When Re impurity in MoP (P-6m2) (chemical-potential range limited by precipitation of the pure elements or by vacancies forming spontaneously, without other compounds as competing phases) is calculated with optB86b-vdW on r2SCAN geometries (remark: the same calculation in r2SCAN missed its lab check), the equilibrium activation energy Q for diffusion via Mo vacancies in the Mo-rich limit, measured from its lowest-energy site is 6.07 eV and the equilibrium activation energy for diffusion by the Mo vacancy mechanism, relative to its most stable site (P-rich limit) is 4.69 eV. We ran optB86b-vdW on r2SCAN geometries on Ca impurity in MoC (P-6m2) (chemical-potential range limited by precipitation of the pure elements or by vacancies forming spontaneously, without other compounds as competing phases) (remark: the same calculation in r2SCAN missed its lab check; this route is in doubt) and found that its equilibrium activation energy Q for diffusion via Mo vacancies in the Mo-rich limit, measured from its lowest-energy site is 8.47 eV and its equilibrium activation energy for diffusion by the Mo vacancy mechanism, relative to its most stable site (C-rich limit) is 8.02 eV. When Na impurity in Mo3Si (Pm-3n) (chemical-potential range limited by precipitation of the pure elements or by vacancies forming spontaneously, without other compounds as competing phases) is calculated with RPBE on r2SCAN geometries (remark: the same calculation in r2SCAN missed its lab check), the equilibrium activation energy Q for diffusion via Mo vacancies in the Mo-rich limit, measured from its lowest-energy site is 4.29 eV and the equilibrium activation energy for diffusion by the Mo vacancy mechanism, relative to its most stable site (Si-rich limit) is 3.88 eV.